Calculations on YTaN2 in P63/mmc with DFT-r2SCAN yield a formation energy from the elements of -1.6 eV/atom.

With MS-B86bl, we obtain for Se substituting for N (next to 1 P) in Zn2PN3 in Cmc21 (1 in 18) (remark: doubtful: it includes the strain energy of another functional's geometry) an energy of substitution of 3.6 eV.